First-principles data

1. Y2MnPt7P3 [I-4m2, no. 119]: r2SCAN average Bader charge of Y 1.88 e, average Bader charge of Mn 1.11 e, average Bader charge of Pt -0.63 e, average Bader charge of P -0.16 e
2. ZnVP2O7 [P-1, no. 2]: r2SCAN+U average Bader charge of Zn 1.45 e, average Bader charge of V 1.61 e, average Bader charge of P 3.89 e, average Bader charge of O -1.55 e
3. LaPt3Ge [Cmcm, no. 63]: r2SCAN average Bader charge of La 1.73 e, average Bader charge of Pt -0.77 e, average Bader charge of Ge 0.57 e
4. KMnSbSe3 [P21/m]: r2SCAN+rVV10 average Bader charge of K 0.82 e, average Bader charge of Mn 1.03 e, average Bader charge of Sb 1.05 e, average Bader charge of Se -0.97 e
5. NiPdCuSn [I-4m2, no. 119]: r2SCAN average Bader charge of Ni -0.09 e, average Bader charge of Pd -0.55 e, average Bader charge of Cu 0.07 e, average Bader charge of Sn 0.57 e
6. Ca2NiPaO6 [C2/m]: r2SCAN+U average Bader charge of Ca 1.60 e, average Bader charge of Ni 1.48 e, average Bader charge of Pa 2.85 e, average Bader charge of O -1.26 e
7. La3Cu4Al2 [C2/m, no. 12]: r2SCAN average Bader charge of La 1.24 e, average Bader charge of Cu -1.15 e, average Bader charge of Al 0.44 e
8. LiYbAlF6 [P-31c]: r2SCAN average Bader charge of Li 0.92 e, average Bader charge of Yb 1.73 e, average Bader charge of Al 2.64 e, average Bader charge of F -0.88 e
9. K2NiF4-type dipotassium manganese tetrafluoride: r2SCAN+U average Bader charge of K 0.89 e, average Bader charge of Mn 1.63 e, average Bader charge of F -0.85 e
10. Sr6ZnIn3 [P21/m, no. 11]: r2SCAN average Bader charge of Sr 1.18 e, average Bader charge of Zn -1.90 e, average Bader charge of In -1.72 e
11. ZrNiP [P-6m2]: r2SCAN average Bader charge of Zr 1.74 e, average Bader charge of Ni -0.61 e, average Bader charge of P -1.14 e
12. Ca2Mg6In3 [P-62m, no. 189]: r2SCAN average Bader charge of Ca 1.39 e, average Bader charge of Mg 0.99 e, average Bader charge of In -2.75 e
13. Zn12InAl6 [R-3m, no. 166]: r2SCAN average Bader charge of Zn -0.40 e, average Bader charge of In 0.25 e, average Bader charge of Al 0.75 e
14. LaZnSn2 [P4/nmm, no. 129]: r2SCAN average Bader charge of La 1.39 e, average Bader charge of Zn -0.14 e, average Bader charge of Sn -0.62 e
15. TaNbVRh [P4mm]: r2SCAN average Bader charge of Ta 0.47 e, average Bader charge of Nb 0.50 e, average Bader charge of V 0.31 e, average Bader charge of Rh -1.28 e
16. YZn2Al [Cmcm, no. 63]: r2SCAN average Bader charge of Y 1.63 e, average Bader charge of Zn -1.07 e, average Bader charge of Al 0.52 e
17. Hf3Ti3Sn [P63/m, no. 176]: r2SCAN average Bader charge of Hf -0.07 e, average Bader charge of Ti 0.60 e, average Bader charge of Sn -1.59 e
18. AgCoF6 [P-1]: r2SCAN+U+rVV10 average Bader charge of Ag 1.58 e, average Bader charge of Co 1.99 e, average Bader charge of F -0.60 e
19. NaCaDyF6 [P3, no. 143]: r2SCAN average Bader charge of Na 0.91 e, average Bader charge of Ca 1.69 e, average Bader charge of Dy 2.37 e, average Bader charge of F -0.83 e
20. silver(I) chromate [I-42m, no. 121]: r2SCAN average Bader charge of Ag 0.80 e, average Bader charge of Cr 2.15 e, average Bader charge of O -0.94 e
21. CaRh2As2 [I4/mmm]: r2SCAN average Bader charge of Ca 1.44 e, average Bader charge of Rh -0.38 e, average Bader charge of As -0.34 e
22. C6H18N8O6S2 [P-1]: r2SCAN+rVV10 average Bader charge of C 1.46 e, average Bader charge of H 0.53 e, average Bader charge of O -1.28 e, average Bader charge of N -1.32 e, average Bader charge of S -0.02 e
23. Sc4NS3 [Cmmm, no. 65]: r2SCAN average Bader charge of Sc 1.67 e, average Bader charge of N -2.05 e, average Bader charge of S -1.54 e
24. Ba20Ga5Rh7O44 [Pm, no. 6]: r2SCAN average Bader charge of Ba 1.59 e, average Bader charge of Ga 1.87 e, average Bader charge of Rh 1.69 e, average Bader charge of O -1.20 e
25. Pr2NCl3 [Ibam, no. 72]: r2SCAN average Bader charge of Pr 2.05 e, average Bader charge of N -1.71 e, average Bader charge of Cl -0.79 e
26. Sr2Mn(BO3)2 [C2/m, no. 12]: r2SCAN+U average Bader charge of Sr 1.64 e, average Bader charge of Mn 1.56 e, average Bader charge of B 2.39 e, average Bader charge of O -1.60 e
27. C4H2KN3O [P21/c, no. 14]: r2SCAN+rVV10 average Bader charge of K 0.88 e, average Bader charge of C 0.89 e, average Bader charge of O -1.29 e, average Bader charge of N -1.36 e, average Bader charge of H 0.48 e
28. Bi3In4S10 [P-1, no. 2]: r2SCAN average Bader charge of Bi 1.25 e, average Bader charge of In 1.44 e, average Bader charge of S -0.95 e
29. Sc4CoAu [C2/c]: r2SCAN average Bader charge of Sc 1.31 e, average Bader charge of Co -2.39 e, average Bader charge of Au -2.87 e
30. La3Au2Ge4 [C2/m, no. 12]: r2SCAN average Bader charge of La 1.59 e, average Bader charge of Au -1.11 e, average Bader charge of Ge -0.64 e
31. Ti3Sb [Pmmn, no. 59]: r2SCAN average Bader charge of Ti 0.57 e, average Bader charge of Sb -1.70 e
32. InTeSe [P21/c, no. 14]: r2SCAN+rVV10 average Bader charge of In 0.93 e, average Bader charge of Te -0.45 e, average Bader charge of Se -0.48 e